First-principles data

With DFT-r2SCAN, we obtain for Zr3TiAl8 [R3m] a mean Bader basin volume (Zr) of 17.4 Å³, a mean Bader basin volume (Ti) of 14.2 Å³ and a mean Bader basin volume (Al) of 17.5 Å³.
With r²SCAN+U, we obtain for CaCu3Ga2Ru2O12 [Pn-3] a net moment of 0.15 μB/atom.
Calculations on BI3 [P6_3/m] with r²SCAN+rVV10 yield an energy above hull of 0.0 meV/atom, a cohesive energy of 2.73 eV/atom, a density of 4.28 g/cm³ and a formation energy with spin-orbit coupling of -0.055 eV/atom. Experimentally, BI3 (P63/m) has a cohesive energy of 2.38 eV per atom (heats of formation), a density of 3.96 g/cm³ (298 K) and a formation enthalpy of -11.3 kcal/mol (hydrolysis solution calorimetry).
Calculations on RbKLi2Te2 [P4mm] with r²SCAN+rVV10 yield an electron mass (in the ab plane) of 0.30 m_e and an electron mass (along c) of 0.25 m_e.
Calculations on Rb4PbMg3F12 [Im-3m] with r²SCAN shifted to the HSE06 gap with spin–orbit coupling yield a refractive index at long wavelengths of 1.52, an electronic permittivity of 2.30, a refractive index at 589 nm of 1.53, a Abbe number of 60, an onset of direct absorption at 1 per μm of 6.10 eV and a calculated onset above band gap of 0.00 eV.
With DFT-r2SCAN, we obtain for Li4FeSbPo2O12 [P1] a hole mass (at 9° from [1−10]) of 4.2 m_e and a hole mass (at 12° from [110]) of 6.1 m_e.
Calculations on Co2Mn3Cr3O16 [Cm] with r²SCAN+U yield an electrons per atom (filled shells, Co 3d) of 7.0, a band centre from the Fermi level (filled shells, Co 3d) of -3.08 eV, an electrons per atom (filled shells, Mn 3d) of 4.8, a band centre from the Fermi level (filled shells, Mn 3d) of -4.26 eV, an electrons per atom (filled shells, Cr 3d) of 3.9 and a band centre from the Fermi level (filled shells, Cr 3d) of -3.28 eV.
Calculations on C6H5AgN2O2S [P212121] with r²SCAN+rVV10 yield a mean Bader basin volume (Ag) of 20.0 Å³, a mean Bader basin volume (C) of 8.2 Å³, a mean Bader basin volume (O) of 15.5 Å³, a mean Bader basin volume (N) of 14.1 Å³, a mean Bader basin volume (H) of 5.5 Å³ and a mean Bader basin volume (S) of 19.6 Å³.
Calculations on AgNi2F6 [P4_2/mnm] with r²SCAN+U yield a volume of 12.2 Å³/atom.
Calculations on Sr2Ni(BO3)2 [C2/m] with r²SCAN+U yield a field gradient Vzz (Sr) of 5.23 ×10²¹ V/m², a field gradient's asymmetry (Sr) of 0.05, a quadrupole coupling size (Sr) of 38.6 MHz, a highest NQR line (Sr) of 6.43 MHz, a field gradient Vzz (Ni) of 5.22 ×10²¹ V/m² and a field gradient's asymmetry (Ni) of 0.04.
Calculations on Ac2MgN2Br2 [I4/mmm] with r²SCAN+rVV10 yield an energy above hull of 0.0 meV/atom, a cohesive energy of 4.91 eV/atom, a density of 7.36 g/cm³ and a formation energy with spin-orbit coupling of -1.748 eV/atom.
With DFT-r2SCAN, we obtain for La2InGa3 [Fmmm] an absorption of a small sphere in water (400 to 700 nm) of 14 μm²/μm³ and an absorption of a small sphere in water (700 to 1350 nm) of 4.8 μm²/μm³.
With r²SCAN+rVV10, we obtain for Sr2Pd4AgBi3 [P-4m2] a states at the Fermi level of 0.44 per eV per atom.
Calculations on La2Pt8Sn [Amm2] with DFT-r2SCAN yield a width of hyperbolic range of 0.00 eV and a mean interband ε2 from 800 to 2500 nm of 44.
Calculations on Y3IrAg2 [Cmmm] with DFT-r2SCAN yield an elastic constant (C11) of 133 GPa, an elastic constant (C12) of 64.0 GPa, an elastic constant (C13) of 67.7 GPa, an elastic constant (C22) of 138 GPa, an elastic constant (C23) of 69.9 GPa and an elastic constant (C33) of 114 GPa.
With DFT-HSE06, we obtain for Ni14AlP [P4/mmm] a calculated band gap of 0.00 eV.
With DFT-r2SCAN, we obtain for Au3Sb [Pmmn] a calculated band gap of 0.00 eV.
With DFT-r2SCAN, we obtain for antiperovskite SrPt3P a plasma frequency of 3.66 eV, a rms Fermi velocity of 4.62 ×10⁵ m/s, a resistivity times mean free path of 18.4 ×10⁻¹⁶ Ω m², a lowest plasma frequency of 3.45 eV, a highest plasma frequency of 4.04 eV and a resistivity times mean free path along best axis of 14.1 ×10⁻¹⁶ Ω m².
Calculations on the 121Sb Mössbauer spectrum of Sr2Ag4GeSb3 [P-4m2] with r²SCAN+rVV10 yield a mean isomer shift against InSb of 0.76 mm/s.
With DFT-r2SCAN, we obtain for Mg4CuIn3 [P4/mmm] a resistivity times mean free path along worst axis of 10.8 ×10⁻¹⁶ Ω m².
With r²SCAN+rVV10, we obtain for Cs2NaCmCl6 [Fm-3m] a mean Bader charge (Cs) of 0.89 e, a mean Bader charge (Na) of 0.88 e, a mean Bader charge (Cm) of 2.03 e and a mean Bader charge (Cl) of -0.78 e.
With DFT-r2SCAN, we obtain for Zr4CoAl [I422] a magnetisation of 0.034 T and a spin polarisation at Fermi level of -6 %.
Calculations on RbMgAsCl6 [P312] with r²SCAN with spin–orbit coupling yield a valence spin splitting of 14 meV and a conduction spin splitting of 170 meV.
Calculations on LiAg3HfTe4 [P-43m] with r²SCAN+rVV10 yield a nearest neighbours (Hf–Te) of 2.76 Å, a nearest neighbours (Ag–Te) of 2.78 Å and a nearest neighbours (Li–Te) of 2.82 Å.